Simulation summary

Q: What does LDA give for Ge2ZrHfO6 [Pmm2]?
A: The calculated E_gap is 1.40 eV.

Task: estimate the PBEsol result for orthorhombic Co2 Ni1 Pd1 [Pmmm].
Answer: calculated E_gap 0.00 eV

Q: What does revTPSS give for tetragonal As2 Ga1 In1 [P-4m2] (cell parameters taken from InGaP2)?
A: The calculated E_gap is 0.60 eV.
In the lab, Ga0.5In0.5As (alloy, F-43m) shows a band gap of 0.72 eV (polycrystal, 300 K, direct, n = 5e16 to 2.5e18 cm-3, photoconductivity).

Q: What does revPBE+D3(BJ) give for trigonal In4 S3 Se1 [P-3m1] (P-3m1 chemical order, 17% hetero-pairs)?
A: The calculated E_gap is 0.81 eV.

Task: estimate the HSE06@PBE result for trigonal Cd1 Mg1 S1 Se1 [P3m1] (-1.6% (10-10) biaxial strain).
Answer: calculated E_gap 2.21 eV

Task: estimate the GW (G0W0 from PBE) result for tetragonal Ga1 In2 P3 [I-4m2] (-2% (001) biaxial strain).
Answer: calculated E_gap 1.56 eV

Task: estimate the HSE06@PBE result for rhombohedral Al1 In1 Sb2 [R3m] ([0001] axis strained uniaxially by -3%).
Answer: calculated E_gap 0.82 eV

Task: estimate the PBEsol result for orthorhombic O3 Pb1 Ti1 [Amm2] (cell parameters taken from BaTiO3).
Answer: calculated E_gap 2.04 eV